Simulation summary

TiZnIn2 in P4/mmm, on the lattice of ScZnIn2
functional: DFT (PBEsol)
ρ$_{ph}$(300 K) in the ab plane: 15.10 μΩ cm
c-axis electron-phonon resistivity at 300 K: 14.57 μΩ cm
λ$_{e}$-ph: 0.217
mean free path of electrons at 300 K: 12.14 nm

tetragonal Mo-Cu compound MoCu$_{3}$ in P4/mmm, at the lattice parameters of TaCu$_{3}$
functional: HSE06 hybrid DFT
calculated band gap E$_{g}$: 0.00 eV